Simulation summary

| Formula | Space group | Case | Functional | Remark | Result |
|---|---|---|---|---|---|
| trigonal MgZnO2 | P3m1, no. 156 | m/n superlattice, m = 1, n = 1 | PET-MAD-S 1.6 (machine-learned potential) | - | average κ_L at 300 K 43.98 W/m-K; in-plane (⊥ c) lattice thermal conductivity at 300 K 48.67 W/m-K; κ_L,c(300 K) 34.60 W/m-K; average κ_L at 300 K (isotopically pure) 48.17 W/m-K |
| orthorhombic In5Sn | Cmmm, no. 65 | - | MACE-MPA-0 (machine-learned potential) | doubtful: it relaxed to a cell whose proportions differ from the given one's by over 8% | lowest q = 0 optical phonon frequency ν_opt (minus sign if imaginary) 30.09 cm-1 |
| tetragonal Sc2ZrIn | P4/mmm, no. 123 | (001)-plane biaxial strain: +2%, cell clamped out of plane | mBEEF | - | density of states within about 0.2 eV of the Fermi energy 0.892 states/eV per atom; average band velocity magnitude at E_F 3.179 10⁵ m/s; ΔE vs. the undeformed cell 6.347 meV per atom; average in-plane stress (tensile positive) 2.618 GPa |
| rhombohedral RaSrSeTe | R3m, no. 160 | - | HSE | - | effective mass of electrons 0.39 mₑ |